Computed values

GdLu3S6 (P21/m) by DFT (r2SCAN) => ρ_calc 6.54 g/cm3, decomposition energy (negative if stable) 3 meV per atom, cohesive energy (E_coh) 5.81 eV per atom
monoclinic Mn2O3(OH) (P2_1/m, no. 11) by r2SCAN+U => E_f -1.73 eV per atom